Sr₂MgSbAs (#36) / r²SCAN and r²SCAN+rVV10 / highest linear electro-optical (Pockels) coefficient: 1.64 pm/V / (n³r)_max: 37.8 pm/V / largest n³r divided by the dielectric constant along the field: 2.71 pm/V
Mg2CdS3 (Fdd2) / r²SCAN / highest linear electro-optical (Pockels) coefficient: 1.33 pm/V / (n³r)_max: 11.6 pm/V / largest n³r divided by the dielectric constant along the field: 1.65 pm/V
BaSrCu₂Se₂F₂ (#99) / r²SCAN / highest linear electro-optical (Pockels) coefficient: 1.75 pm/V / (n³r)_max: 25.8 pm/V / largest n³r divided by the dielectric constant along the field: 2.17 pm/V
Cu₂ZnTiS₄ (#121) / r²SCAN / highest linear electro-optical (Pockels) coefficient: 4.22 pm/V / (n³r)_max: 133 pm/V / largest n³r divided by the dielectric constant along the field: 10.1 pm/V
ZnTiO₃ (#36) / r²SCAN / highest linear electro-optical (Pockels) coefficient: 41.6 pm/V / (n³r)_max: 500 pm/V / largest n³r divided by the dielectric constant along the field: 9.22 pm/V
Ag₂AlBS₄ (#82) / r²SCAN / highest linear electro-optical (Pockels) coefficient: 1.90 pm/V / (n³r)_max: 28.2 pm/V / largest n³r divided by the dielectric constant along the field: 3.31 pm/V
In4P6N12S (Cm) / r²SCAN / highest linear electro-optical (Pockels) coefficient: 9.19 pm/V / (n³r)_max: 119 pm/V / largest n³r divided by the dielectric constant along the field: 8.40 pm/V
Cd₃ZnS₄ (#215) / r²SCAN / highest linear electro-optical (Pockels) coefficient: 3.42 pm/V / (n³r)_max: 44.2 pm/V / largest n³r divided by the dielectric constant along the field: 4.88 pm/V / refractive index n: 2.347
In₂SnTe₄ (#82) / r²SCAN and r²SCAN+rVV10 / highest linear electro-optical (Pockels) coefficient: 18.9 pm/V / (n³r)_max: 889 pm/V / largest n³r divided by the dielectric constant along the field: 27.9 pm/V
C₂H₆N₄O₄PRb (#43) / r²SCAN and r²SCAN+rVV10 / highest linear electro-optical (Pockels) coefficient: 1.54 pm/V / (n³r)_max: 6.34 pm/V / largest n³r divided by the dielectric constant along the field: 1.30 pm/V
BaPtO₃ (#186) / r²SCAN / highest linear electro-optical (Pockels) coefficient: 1.26 pm/V / (n³r)_max: 17.6 pm/V / largest n³r divided by the dielectric constant along the field: 1.13 pm/V
Cu₂MgSiSe₃S (#8) / r²SCAN / highest linear electro-optical (Pockels) coefficient: 1.35 pm/V / (n³r)_max: 25.0 pm/V / largest n³r divided by the dielectric constant along the field: 2.75 pm/V
SrPdTeO6 (P312) / r²SCAN / highest linear electro-optical (Pockels) coefficient: 1.22 pm/V / (n³r)_max: 14.1 pm/V / largest n³r divided by the dielectric constant along the field: 1.29 pm/V
Ca₄P₆N₁₂S (#217) / r²SCAN / highest linear electro-optical (Pockels) coefficient: 0.99 pm/V / (n³r)_max: 7.29 pm/V / largest n³r divided by the dielectric constant along the field: 0.67 pm/V / refractive index n: 1.943
half-Heusler YNiSb / r²SCAN / highest linear electro-optical (Pockels) coefficient: 2.44 pm/V / (n³r)_max: 166 pm/V / largest n³r divided by the dielectric constant along the field: 8.45 pm/V / refractive index n: 4.084